chalcopyrite zinc tin phosphide, Se replacing Sn, substituted fraction x = 1/10 by DFT (r2SCAN) -> a 5.652 Å, lattice parameter c 11.33 Å, average of the 4 shortest interatomic distances from the doping site 2.556 Å, change in cell volume per atom 0.044 %
Ru$_8$GeSi$_7$ (space group P4/mmm, tetragonal) by hybrid DFT (HSE06) -> bulk modulus 289 GPa
YCuIn (space group P31m, trigonal), Au replacing Cu (next to 3 In and 6 Y), substituted fraction x = 1/9 by DFT (r2SCAN) -> average of the 9 shortest interatomic distances from the doping site 2.978 Å, change in cell volume per atom 0.974 %
NbW$_2$Mo (space group F$\bar{4}$3m, cubic) by r2SCAN+SOC -> mean density of states in a window of roughly ±0.2 eV centred on E$_F$ 0.430 states/eV per atom, average electron speed at the Fermi level 7.448 10⁵ m/s